PBEsol predicts that VAl in Pmma has a computed band gap of 0.00 eV.
HSEsol gives LaRh2Pt3 in Cmmm a computed band gap of 0.00 eV.
HSE06 predicts that GaO in Immm has a computed band gap of 3.06 eV.
HISS predicts that ordered AgGaS0.5Se1.5 in C2 has a computed band gap of 2.15 eV.
LDA gives Ga3B4P7 in I-4m2 (-2% biaxial strain in the (100) plane) a computed band gap of 0.00 eV.
r²SCAN gives zinc aluminate spinel in Fd-3m a computed band gap of 4.77 eV.
DD-RSH-CAM predicts that aluminum arsenate in Fd-3m has a computed band gap of 7.07 eV.
HSE06 predicts that Hg3ZnSeS2Te in Cm has a computed band gap of 0.52 eV.
PBEsol0 gives ordered AlAs0.25Sb0.75 in Amm2 a computed band gap of 1.77 eV.
DSH gives LiIrSe2 in R-3m (on the lattice of LiIrS2) a computed band gap of 1.52 eV.
optB86b-vdW gives SO3 in P21/c (+2.25% biaxial strain in the (001) plane) a computed band gap of 5.36 eV.
HSE06 predicts that orthorhombic lanthanum tantalate has a computed band gap of 5.05 eV.